First-principles data

Task: estimate the DFT-HSE06 result for ordered SnS0.5Se1.5 (space group Pm, no. 6) (+0.8% uniaxial strain along [001]) (remark: doubtful: the k-points may have missed a band edge, or a crossing of bands).
Answer: calculated electronic band gap 1.22 eV

Task: estimate the DFT-HSE06 result for PtMoK4F12 (space group R-3m, no. 166).
Answer: calculated electronic band gap 2.27 eV

Task: estimate the DFT-PBE result for TiSiC2 (space group P6_3mc, no. 186).
Answer: calculated electronic band gap 1.02 eV

Q: What does HSEsol give for ordered KBr0.75Cl0.25 (space group Pm-3m, no. 221)?
A: The calculated electronic band gap is 5.53 eV.